According to r2SCAN+rVV10, the reaction Ta-O + NH3 → Ta-NH2 + H-O of one molecule with one Ta-O bond in amorphous Ta2O5 network (transition state for one 2.04 Å Ta–O bond chosen for a low TS energy, attacked Ta bonded to 6 O, leaving O bonded to 2 Ta with a bond angle of 159°) (remark: a learned potential made the glass; other bonds change too; the attacked bond doesn't fully break; a higher saddle may lie on the way) has a d(Ta–O) between the attacked and leaving atoms of 2.34 angstrom, an internuclear distance r between the attacked tantalum and the nitrogen of the attacking molecule of 2.26 angstrom, a distance between the attacking molecule's nitrogen and the transferring hydrogen of 1.39 angstrom and an interatomic distance between the departing O and the migrating H of 1.10 angstrom.